DFT results

According to transition-state theory on ωB97M-V//r2SCAN+rVV10, the reaction Si3H8(g) + H* → Si2H5* + SiH4(g) (exchange with a surface group; the molecule's Si atom gives one of its own H atoms to the leaving group, and takes the surface's) at a surface Si atom at a step's edge on stepped H-covered Si(001)-(2×1) with SB steps of the nonrebonded type (4.73 nm² surface cell) (remark: not checked against measurements) has a log10 of the rate of crossing the barrier in s⁻¹ (from the gas at 1 Torr, per free site, 400 °C) of -7.5, a log10 of the rate of crossing the barrier in s⁻¹ (from the gas at 1 Torr, per free site, 600 °C) of -5.4, a log10 of the rate of crossing the barrier in s⁻¹ (from the gas at 1 Torr, per free site, 800 °C) of -4.1, a log10 of the rate of crossing the barrier in s⁻¹ (from the gas at 1 Torr, per free site, 1000 °C) of -3.1, a log10 of the rate constant of crossing the barrier in s⁻¹ (from the adsorbed state, 400 °C) of 0.4 and a log10 of the rate constant of crossing the barrier in s⁻¹ (from the adsorbed state, 600 °C) of 3.1.